Computed values

Task: estimate the r²SCAN result for a (301) slab of Mo4Cr5 (I4/mmm, #139) (spin-restricted).
Answer: work function 4.61 eV

Task: estimate the r²SCAN result for a (111) slab of Y7MoNi8Bi8 (F-43m, #216).
Answer: surface energy 1.12 J/m²

Task: estimate the GGA-PBEsol result for YCu2Zn9 (I41/amd).
Answer: mean energy of a set of vacancies 1.33 eV

Task: estimate the r²SCAN result for Ho2Ge2O7 (P41212).
Answer: density 6.87 g/cm³ and energy above competing phases 12 meV/atom

Task: estimate the r²SCAN result for a (0001) slab of U2Co3Al (P63/mmc, #194).
Answer: adsorption energy of H by r2SCAN -0.60 eV, adsorption energy of O by r2SCAN -2.20 eV and adsorption energy of H less that of O by r2SCAN 1.60 eV

Task: estimate the an optimally tuned hybrid with spin-orbit coupling result for scheelite-type sodium rhenate(VII).
Answer: calculated band gap 6.24 eV

Q: What does r2SCAN+rVV10 give for Sr4Ni (Cmce, #64)?
A: The exfoliation energy is 49.25 meV/Å².

Q: What does r2SCAN+rVV10 give for Ba5In2I2 (Cmce)?
A: The density is 4.94 g/cm³, the energy above competing phases is -14 meV/atom and the cohesive energy is 3.15 eV/atom.

Task: estimate the r2SCAN+rVV10 result for Mg4CoIn7Sn4As16 (I-4, #82).
Answer: density 5.04 g/cm³, energy above competing phases 58 meV/atom, cohesive energy 3.25 eV/atom and states at Fermi level 0.14 per eV per atom

Task: estimate the r2SCAN+rVV10 result for Sc5SbAs2 (Pnma, #62) (spin-restricted).
Answer: energy of formation -1.09 eV per atom

Q: What does revTPSS give for FeCo6 (R-3)?
A: The calculated band gap is 0.00 eV.

Q: What does r2SCAN+rVV10 give for the (0001) surface of hexagonal Rb3Bi (P63/mmc)?
A: The ionization potential is 2.19 eV.